Relaxed structures from a DFT study of Au on Si's site at the 90° Shockley partial in Si (Fd-3m)

They can include metastable forms and reference structures, such as a clean host or a free molecule. Learned potentials proposed many of the starting structures, and made any amorphous part.

The defect in the dipole's cell (AuSi575, charge -1), relaxed in r2SCAN:
576
Lattice="18.8433 -18.9121 -0.0004 21.0148 18.9121 -0.0003 0 0 15.3992" pbc="T T T"
Si 16.456 -12.987 0.05
Si 23.082 -12.994 0.046
Si 18.671 -12.201 0.041
Si 25.256 -12.163 0.036
Si 11.931 -9.843 0.035
Si 18.64 -9.841 -0.001
Si 14.17 -9.043 0.002
Si 9.705 -5.78 0.05
Si 30.719 5.8 0.049
Si 26.258 9.059 0.006
Si 21.787 9.851 0.001
Si 28.495 9.866 0.036
Si 15.16 12.172 0.032
Si 21.749 12.212 0.041
Si 17.333 13.004 0.04
Si 21.003 -16.152 0.104
Si 16.551 -15.347 0.092
Si 7.473 -6.648 0.054
Si 9.694 -3.365 0.07
Si 31.789 -2.905 0.088
Si 5.06 -2.746 0.111
Si 35.354 2.762 0.105
Si 8.649 2.896 0.129
Si 30.724 3.383 0.066
Si 4.337 3.566 0.104
Si 32.949 6.669 0.053
Si 23.964 13.002 0.052
Si 17.226 15.357 0.097
Si 23.862 15.361 0.094
Si 19.404 16.163 0.1
Si 37.929 -0.391 0.188
Si 2.471 0.403 0.195
Si 35.669 0.402 0.247
Si 4.73 -0.391 0.263
Si 31.343 -0.625 0.442
Si 9.089 0.618 0.536
Si 29.127 -0.618 1.329
Si 11.362 0.628 1.425
Si 28.66 -2.883 1.719
Si 15.756 -0.394 1.692
Si 26.376 -5.92 1.836
Si 26.447 -3.582 1.798
Si 13.153 -3.468 1.825
Si 19.911 -3.539 1.83
Si 15.455 -2.738 1.821
Si 22.15 -2.738 1.823
Si 22.496 -0.393 1.789
Si 18.022 0.395 1.759
Si 24.807 0.368 1.777
Si 18.3 2.744 1.818
Si 11.78 2.909 1.784
Si 20.54 3.546 1.834
Si 13.996 3.595 1.803
Si 14.057 5.933 1.841
Si 15.296 -9.833 1.931
Si 21.948 -9.846 1.918
Si 28.52 -9.801 1.862
Si 17.528 -9.052 1.918
Si 24.145 -9.04 1.905
Si 30.727 -6.783 1.855
Si 17.564 -6.688 1.876
Si 24.17 -6.696 1.864
Si 19.797 -5.9 1.868
Si 13.088 -5.847 1.881
Si 25.036 2.727 1.853
Si 27.337 3.46 1.876
Si 20.641 5.906 1.87
Si 27.354 5.852 1.889
Si 16.262 6.704 1.865
Si 22.876 6.695 1.884
Si 9.687 6.795 1.859
Si 16.28 9.048 1.904
Si 22.902 9.061 1.921
Si 11.901 9.812 1.863
Si 18.477 9.855 1.916
Si 25.132 9.851 1.934
Si 17.688 -16.141 2.026
Si 19.886 -15.35 2.021
Si 13.092 -13.01 1.983
Si 19.784 -12.994 1.973
Si 15.318 -12.206 1.968
Si 21.983 -12.2 1.964
Si 10.818 -9.013 1.961
Si 10.829 -6.611 1.962
Si 32.903 -5.972 1.961
Si 6.316 -5.882 1.985
Si 32.829 -3.639 2.031
Si 6.24 -3.51 2.023
Si 34.962 -2.751 2.029
Si 8.463 -2.646 2.032
Si 31.945 2.673 2.028
Si 5.437 2.768 2.039
Si 34.169 3.525 2.014
Si 7.567 3.658 2.042
Si 7.508 5.989 1.968
Si 29.606 6.643 1.964
Si 29.613 9.044 1.959
Si 18.434 12.21 1.959
Si 25.103 12.222 1.97
Si 20.632 13.005 1.97
Si 20.523 15.361 2.017
Si 22.721 16.154 2.026
Si 1.397 -0.398 2.113
Si 39 0.41 2.109
Si 34.584 -0.404 2.194
Si 5.801 0.422 2.212
Si 32.287 0.322 2.338
Si 8.082 -0.309 2.395
Au 28.12 0.397 3.298
Si 12.38 -0.302 3.419
Si 14.676 0.406 3.591
Si 29.598 -3.724 3.709
Si 23.186 -3.57 3.75
Si 25.396 -2.795 3.727
Si 18.824 -2.747 3.75
Si 12.027 -2.643 3.742
Si 25.873 -0.51 3.705
Si 19.105 -0.398 3.687
Si 21.368 0.403 3.693
Si 15.006 2.749 3.719
Si 17.23 3.539 3.745
Si 10.776 3.756 3.735
Si 18.634 -9.848 3.849
Si 25.224 -9.829 3.836
Si 20.847 -9.061 3.838
Si 27.42 -9.053 3.789
Si 14.208 -6.651 3.81
Si 20.876 -6.707 3.798
Si 27.417 -6.733 3.769
Si 29.626 -6.032 3.764
Si 16.462 -5.892 3.796
Si 23.088 -5.915 3.787
Si 16.562 -3.532 3.751
Si 28.522 2.72 3.812
Si 21.634 2.755 3.753
Si 23.901 3.537 3.761
Si 17.33 5.896 3.784
Si 23.987 5.903 3.802
Si 10.782 6.061 3.772
Si 13.001 6.738 3.77
Si 19.546 6.698 3.797
Si 26.24 6.677 3.816
Si 13.001 9.059 3.787
Si 19.573 9.058 3.836
Si 15.196 9.838 3.832
Si 21.788 9.851 3.849
Si 16.544 -15.35 3.942
Si 16.45 -12.99 3.9
Si 23.082 -12.994 3.896
Si 18.666 -12.207 3.892
Si 25.255 -12.162 3.887
Si 11.949 -9.814 3.885
Si 14.183 -9.026 3.852
Si 7.475 -6.649 3.904
Si 9.706 -5.781 3.9
Si 9.695 -3.366 3.92
Si 30.771 3.484 3.921
Si 30.76 5.864 3.901
Si 32.976 6.713 3.903
Si 26.259 9.058 3.853
Si 28.497 9.865 3.886
Si 15.159 12.173 3.877
Si 21.75 12.212 3.889
Si 17.332 13.006 3.888
Si 23.965 13.002 3.9
Si 17.225 15.359 3.939
Si 23.863 15.361 3.943
Si 19.403 16.164 3.948
Si 21.003 -16.152 3.954
Si 31.717 -2.853 3.955
Si 5.061 -2.746 3.961
Si 37.921 -0.391 4.039
Si 2.472 0.403 4.044
Si 35.345 2.762 3.955
Si 8.649 2.896 3.979
Si 4.337 3.566 3.953
Si 4.731 -0.391 4.112
Si 35.657 0.404 4.095
Si 31.163 -0.574 4.286
Si 9.091 0.618 4.385
Si 28.862 -0.57 5.306
Si 11.364 0.628 5.274
Si 15.755 -0.394 5.54
Si 24.696 0.377 5.547
Si 28.592 -2.887 5.625
Si 22.428 -0.389 5.619
Si 18.02 0.394 5.603
Si 11.781 2.909 5.634
Si 28.519 -9.801 5.711
Si 30.726 -6.783 5.693
Si 17.562 -6.689 5.728
Si 24.154 -6.711 5.72
Si 26.36 -5.954 5.701
Si 19.794 -5.902 5.719
Si 13.088 -5.846 5.731
Si 26.399 -3.625 5.665
Si 13.153 -3.467 5.676
Si 19.905 -3.541 5.681
Si 15.455 -2.738 5.67
Si 22.14 -2.74 5.669
Si 18.299 2.744 5.665
Si 25.021 2.734 5.667
Si 20.538 3.546 5.678
Si 27.315 3.529 5.67
Si 13.997 3.594 5.652
Si 14.057 5.933 5.689
Si 20.641 5.907 5.717
Si 16.263 6.703 5.713
Si 22.875 6.697 5.728
Si 9.687 6.795 5.709
Si 11.901 9.812 5.706
Si 13.092 -13.004 5.833
Si 19.782 -12.997 5.823
Si 15.319 -12.204 5.821
Si 21.98 -12.205 5.815
Si 21.942 -9.853 5.769
Si 15.296 -9.832 5.782
Si 17.527 -9.053 5.77
Si 24.138 -9.051 5.759
Si 10.819 -9.01 5.813
Si 10.829 -6.609 5.814
Si 32.899 -5.965 5.799
Si 6.316 -5.881 5.835
Si 27.341 5.894 5.755
Si 7.509 5.989 5.818
Si 29.604 6.653 5.814
Si 16.281 9.048 5.751
Si 22.902 9.062 5.768
Si 29.613 9.051 5.816
Si 18.477 9.855 5.764
Si 25.132 9.852 5.782
Si 18.434 12.21 5.805
Si 25.104 12.222 5.818
Si 20.633 13.004 5.818
Si 17.687 -16.142 5.874
Si 19.885 -15.352 5.87
Si 32.822 -3.628 5.858
Si 6.241 -3.51 5.872
Si 34.96 -2.754 5.869
Si 8.464 -2.646 5.881
Si 31.95 2.69 5.87
Si 5.437 2.768 5.889
Si 34.176 3.533 5.873
Si 7.568 3.658 5.891
Si 20.523 15.361 5.864
Si 22.721 16.154 5.874
Si 1.397 -0.399 5.961
Si 34.545 -0.414 6.018
Si 39 0.409 5.954
Si 5.802 0.422 6.061
Si 8.084 -0.309 6.244
Si 32.229 0.322 6.162
Si 12.381 -0.302 7.27
Si 27.979 0.341 7.311
Si 14.677 0.405 7.441
Si 19.087 -0.399 7.541
Si 25.707 -0.4 7.484
Si 21.342 0.406 7.543
Si 27.424 -9.06 7.643
Si 20.882 -6.694 7.65
Si 27.424 -6.742 7.626
Si 29.639 -6.05 7.61
Si 16.454 -5.9 7.647
Si 23.095 -5.894 7.64
Si 29.63 -3.742 7.563
Si 16.555 -3.537 7.602
Si 23.193 -3.538 7.603
Si 18.816 -2.75 7.601
Si 25.411 -2.75 7.581
Si 12.027 -2.642 7.592
Si 15.007 2.748 7.567
Si 28.387 2.681 7.603
Si 21.628 2.758 7.599
Si 17.23 3.538 7.593
Si 23.897 3.539 7.592
Si 10.778 3.756 7.585
Si 17.331 5.894 7.632
Si 23.982 5.907 7.649
Si 10.783 6.06 7.621
Si 13.002 6.739 7.618
Si 19.546 6.697 7.645
Si 13.001 9.06 7.632
Si 23.082 -12.995 7.746
Si 18.669 -12.203 7.742
Si 25.256 -12.164 7.738
Si 11.93 -9.841 7.736
Si 18.637 -9.843 7.7
Si 25.226 -9.831 7.688
Si 20.852 -9.053 7.69
Si 14.17 -9.043 7.703
Si 14.199 -6.662 7.661
Si 30.717 5.808 7.75
Si 26.227 6.703 7.673
Si 19.573 9.057 7.683
Si 26.252 9.077 7.712
Si 15.196 9.84 7.677
Si 21.788 9.851 7.697
Si 28.495 9.871 7.739
Si 15.158 12.176 7.718
Si 21.751 12.212 7.737
Si 17.333 13.005 7.734
Si 23.965 13.002 7.748
Si 21.003 -16.152 7.803
Si 16.55 -15.348 7.792
Si 16.454 -12.988 7.75
Si 7.474 -6.645 7.756
Si 9.706 -5.779 7.751
Si 9.695 -3.364 7.771
Si 31.757 -2.878 7.808
Si 5.062 -2.746 7.809
Si 35.352 2.763 7.803
Si 8.65 2.895 7.829
Si 30.723 3.39 7.769
Si 4.337 3.565 7.803
Si 32.948 6.672 7.754
Si 17.224 15.359 7.784
Si 23.864 15.361 7.791
Si 19.403 16.163 7.793
Si 37.91 -0.393 7.874
Si 2.474 0.403 7.891
Si 35.639 0.399 7.92
Si 4.733 -0.391 7.961
Si 31.304 -0.596 8.197
Si 9.092 0.618 8.236
Si 29.047 -0.619 9.11
Si 11.365 0.627 9.125
Si 15.75 -0.394 9.394
Si 24.657 0.408 9.429
Si 30.735 -6.789 9.546
Si 26.369 -5.931 9.544
Si 26.426 -3.592 9.508
Si 13.15 -3.47 9.526
Si 19.899 -3.542 9.532
Si 28.638 -2.901 9.471
Si 15.452 -2.739 9.521
Si 22.133 -2.737 9.524
Si 22.403 -0.386 9.471
Si 18.012 0.396 9.459
Si 18.297 2.745 9.516
Si 24.977 2.754 9.529
Si 11.782 2.908 9.484
Si 20.536 3.548 9.528
Si 27.276 3.497 9.538
Si 13.999 3.592 9.501
Si 14.06 5.93 9.536
Si 15.294 -9.836 9.632
Si 21.947 -9.847 9.619
Si 28.523 -9.806 9.564
Si 17.526 -9.054 9.62
Si 24.143 -9.042 9.608
Si 17.559 -6.691 9.578
Si 24.164 -6.699 9.568
Si 19.791 -5.901 9.57
Si 13.085 -5.85 9.582
Si 20.637 5.909 9.568
Si 27.336 5.877 9.589
Si 16.265 6.701 9.561
Si 22.871 6.698 9.578
Si 9.689 6.792 9.56
Si 16.283 9.046 9.596
Si 22.899 9.063 9.619
Si 11.905 9.806 9.556
Si 18.479 9.852 9.613
Si 25.126 9.861 9.638
Si 17.69 -16.141 9.723
Si 19.888 -15.35 9.72
Si 13.09 -13.012 9.683
Si 19.785 -12.994 9.673
Si 15.317 -12.206 9.669
Si 21.983 -12.201 9.665
Si 10.814 -9.018 9.662
Si 10.827 -6.614 9.663
Si 32.912 -5.98 9.653
Si 6.314 -5.879 9.686
Si 32.846 -3.648 9.717
Si 6.24 -3.509 9.723
Si 34.976 -2.756 9.723
Si 8.463 -2.645 9.732
Si 31.956 2.666 9.724
Si 5.437 2.768 9.739
Si 34.177 3.528 9.718
Si 7.568 3.657 9.741
Si 7.51 5.987 9.668
Si 29.597 6.638 9.665
Si 29.609 9.042 9.663
Si 18.436 12.208 9.653
Si 25.1 12.229 9.673
Si 20.634 13.003 9.667
Si 20.525 15.36 9.71
Si 22.722 16.153 9.722
Si 1.395 -0.399 9.803
Si 38.997 0.408 9.792
Si 34.606 -0.408 9.888
Si 5.801 0.421 9.911
Si 8.083 -0.309 10.095
Si 32.326 0.323 10.054
Si 12.381 -0.302 11.123
Si 28.044 0.32 11.091
Si 25.754 -0.395 11.311
Si 14.678 0.406 11.297
Si 29.647 -3.751 11.419
Si 23.205 -3.531 11.449
Si 25.427 -2.741 11.426
Si 12.026 -2.643 11.443
Si 19.087 -0.398 11.394
Si 21.34 0.409 11.403
Si 15.008 2.75 11.42
Si 28.398 2.66 11.447
Si 17.233 3.538 11.447
Si 10.777 3.754 11.435
Si 18.639 -9.841 11.549
Si 25.227 -9.829 11.537
Si 27.424 -9.055 11.49
Si 20.854 -9.049 11.539
Si 14.198 -6.664 11.511
Si 20.886 -6.691 11.498
Si 27.426 -6.735 11.471
Si 29.644 -6.057 11.46
Si 16.453 -5.9 11.498
Si 23.101 -5.888 11.488
Si 16.553 -3.537 11.453
Si 18.814 -2.75 11.453
Si 21.618 2.761 11.455
Si 23.879 3.549 11.463
Si 17.33 5.896 11.485
Si 23.975 5.912 11.503
Si 10.784 6.058 11.472
Si 13.004 6.732 11.465
Si 19.546 6.697 11.5
Si 26.228 6.685 11.519
Si 13.007 9.05 11.479
Si 19.571 9.057 11.536
Si 15.202 9.829 11.526
Si 16.552 -15.347 11.641
Si 16.455 -12.987 11.599
Si 23.083 -12.994 11.596
Si 18.671 -12.201 11.591
Si 25.256 -12.163 11.587
Si 11.929 -9.844 11.586
Si 14.169 -9.045 11.552
Si 7.472 -6.649 11.605
Si 9.704 -5.782 11.6
Si 9.694 -3.366 11.62
Si 30.729 3.383 11.617
Si 30.717 5.801 11.6
Si 32.948 6.668 11.603
Si 26.253 9.065 11.556
Si 21.787 9.848 11.551
Si 28.493 9.865 11.587
Si 15.17 12.162 11.569
Si 21.748 12.211 11.589
Si 17.34 13 11.584
Si 23.961 13.005 11.602
Si 17.238 15.353 11.636
Si 23.86 15.363 11.644
Si 19.413 16.162 11.644
Si 21.003 -16.152 11.653
Si 31.775 -2.891 11.658
Si 5.058 -2.745 11.66
Si 37.941 -0.391 11.73
Si 2.467 0.402 11.739
Si 35.356 2.762 11.654
Si 8.65 2.895 11.679
Si 4.337 3.566 11.653
Si 4.728 -0.391 11.81
Si 35.687 0.405 11.785
Si 31.332 -0.609 12.042
Si 9.09 0.617 12.086
Si 29.065 -0.617 12.923
Si 11.362 0.627 12.975
Si 15.758 -0.394 13.249
Si 28.656 -2.899 13.321
Si 22.432 -0.386 13.316
Si 18.025 0.394 13.319
Si 24.696 0.403 13.273
Si 11.781 2.908 13.334
Si 28.523 -9.804 13.411
Si 30.744 -6.807 13.388
Si 17.562 -6.69 13.427
Si 24.169 -6.695 13.416
Si 19.795 -5.899 13.418
Si 26.374 -5.926 13.391
Si 13.085 -5.85 13.431
Si 26.44 -3.587 13.354
Si 13.151 -3.47 13.376
Si 19.905 -3.54 13.38
Si 15.453 -2.739 13.372
Si 22.141 -2.735 13.371
Si 18.3 2.744 13.372
Si 24.988 2.75 13.38
Si 20.54 3.545 13.391
Si 27.287 3.485 13.39
Si 13.997 3.595 13.353
Si 14.057 5.934 13.391
Si 20.64 5.906 13.423
Si 27.341 5.867 13.436
Si 16.263 6.704 13.415
Si 22.875 6.693 13.439
Si 9.688 6.793 13.408
Si 11.909 9.794 13.401
Si 13.092 -13.012 13.533
Si 19.786 -12.993 13.522
Si 15.318 -12.206 13.519
Si 21.984 -12.2 13.514
Si 15.295 -9.835 13.481
Si 21.949 -9.845 13.468
Si 17.527 -9.053 13.469
Si 10.814 -9.019 13.512
Si 24.145 -9.039 13.457
Si 10.827 -6.615 13.513
Si 32.92 -5.994 13.497
Si 6.314 -5.881 13.535
Si 7.509 5.987 13.517
Si 29.597 6.635 13.514
Si 16.281 9.049 13.453
Si 29.61 9.04 13.512
Si 22.901 9.06 13.473
Si 18.477 9.854 13.466
Si 25.13 9.852 13.486
Si 18.435 12.209 13.509
Si 25.101 12.223 13.521
Si 20.633 13.003 13.52
Si 17.691 -16.14 13.574
Si 19.888 -15.349 13.57
Si 32.864 -3.667 13.562
Si 6.239 -3.509 13.572
Si 34.986 -2.761 13.569
Si 8.462 -2.646 13.581
Si 31.96 2.66 13.576
Si 5.436 2.768 13.588
Si 34.178 3.527 13.567
Si 7.567 3.657 13.591
Si 20.522 15.36 13.567
Si 22.72 16.155 13.577
Si 1.399 -0.398 13.662
Si 34.626 -0.411 13.728
Si 39.004 0.41 13.656
Si 5.798 0.421 13.76
Si 8.08 -0.309 13.944
Si 32.356 0.318 13.892
Si 28.086 0.301 14.91
Si 12.379 -0.302 14.97
Si 14.675 0.407 15.144
Si 25.795 -0.398 15.163
Si 27.423 -9.054 15.337
Si 20.889 -6.69 15.347
Si 27.43 -6.735 15.317
Si 29.654 -6.074 15.297
Si 16.456 -5.899 15.347
Si 23.103 -5.887 15.336
Si 29.665 -3.777 15.255
Si 16.558 -3.535 15.302
Si 23.211 -3.53 15.296
Si 18.822 -2.749 15.302
Si 25.432 -2.74 15.27
Si 12.026 -2.642 15.292
Si 19.117 -0.4 15.251
Si 21.388 0.399 15.268
Si 28.405 2.641 15.299
Si 15.006 2.75 15.27
Si 21.639 2.754 15.312
Si 17.23 3.539 15.297
Si 23.909 3.527 15.333
Si 10.776 3.756 15.285
Si 17.33 5.896 15.336
Si 10.782 6.061 15.322
Si 13.001 6.74 15.321
Si 19.546 6.698 15.35
Si 13.001 9.061 15.338
Si 25.227 -9.83 15.385
Si 20.855 -9.049 15.388
Si 14.2 -6.662 15.36
Si 23.988 5.897 15.359
Si 26.238 6.676 15.372
Si 19.572 9.058 15.387
Si 15.197 9.838 15.383
